Zr4Ge2CN (P-3m1) was studied in DFT-HSE06, where its average volume per atom equals 16.0 Å³ per atom.
TaSiCSn (R3m) was studied in TM, where its average DOS within approximately ±0.2 eV of the Fermi level equals 0.745 states/eV per atom and its ⟨vF⟩ equals 3.481 10⁵ m/s.
Ag3AuTeSe (R3) ((0001) biaxial strain, ε = +0.8%) was studied in DFT-PBEsol, where its average volume per atom equals 23.1 Å³ per atom.
Al5PAs3Sb (R3m) was studied in DFT (LDA), where its computed energy gap equals 0.40 eV.
Within r²SCAN-L, Cu2P (Fm-3m) is found to have an average DOS within approximately ±0.4 eV of the Fermi level of 0.422 states/eV per atom.
Sc4SiSe3 (I4/mmm) (+2% [100] uniaxial strain, lateral dimensions fixed) was studied in DFT-r2SCAN, where its average DOS within approximately ±0.2 eV of the Fermi level equals 0.422 states/eV per atom, its E_strain equals 4.889 meV atom⁻¹ and its uniaxial stress σ (positive in tension) equals 3.618 GPa.
CdSnSSe (R-3m) was studied in SOGGA (remark: doubtful: it includes the strain energy of another functional's geometry), where its heat of formation equals -0.45 eV/atom.
Sc3ZnS (Pm-3m) was studied in DFT (LDA), where its Poisson's ratio (Hill) equals 0.245, its vL (polycrystal) equals 6.458 km/s, its shear sound speed (polycrystalline) equals 3.751 km/s and its Debye temperature from elastic constants equals 452.3 K.
Within DFT-r2SCAN, Y2Mn2FeCoGe4 (C222) is found to have an average volume per atom of 17.1 Å³ per atom.
AgAl4Si (P4/mmm) was studied in DFT-r2SCAN, where its mass per unit volume equals 3.707 g/cc, its average nearest-neighbour interatomic distance equals 2.608 Å, its lattice parameter a equals 4.415 Å, its lattice constant c equals 5.605 Å and its average nearest-neighbor distance at the 8-coordinate Ag site equals 2.624 Å.
Within RS-DDH, silver tetracyanoborate (AgBC4N4) (P-43m) (+2.25% [111] uniaxial strain, lateral dimensions fixed) is found to have a computed smallest direct gap of 8.339 eV.
Within rVV10, skippenite (Bi2Se2Te) (R-3m) ([1-100]–[11-20] shear strain: +1.2%) is found to have an E_strain of 0.374 meV atom⁻¹ and a σ_shear of 0.314 GPa.
Ti2ZnAl (I4/mmm) was studied in WC+SOC, where its average DOS within approximately ±0.2 eV of the Fermi level equals 0.957 states/eV per atom and its ⟨vF⟩ equals 3.178 10⁵ m/s.
Cs2PbMnBr6 (P-3m1) was studied in DFT-HSE06, where its largest local spin magnetic moment μ_spin equals 4.675 μ_B.
V8MoWAl2 (I4/mmm) was studied in optB86b-vdW (remark: doubtful: it includes the strain energy of another functional's geometry), where its heat of formation equals -0.11 eV/atom.
Within DFT (LDA), Hg2Ag3 (C2/m) is found to have an average DOS within approximately ±0.2 eV of the Fermi level of 0.264 states/eV per atom.